DFT results

Crystal, Space group, Functional, Conduction-band effective mass [m0]
HfCd2O4, "Pbam, no. 55", GGA-PBE, 0.23